Simulation summary

According to r²SCAN+D3(BJ), SnInSe3 (P-31m) has a unit-cell parameter a of 6.791 Å, a cell parameter along the c axis of 6.964 Å, a theoretical density of 5.618 g/cm^3 and a mean nearest-neighbour distance of 2.599 Å. According to r²SCAN, Al2BeTe3Se (P1) has a ΔH_f of -0.63 eV/atom. At the r²SCAN level, Ga2B4As3Sb3 (P3m1) shows a calculated band gap of 0.38 eV. According to HSE, Au3Nb2 (Fmmm) has a volume of 17.3 Å³ per atom.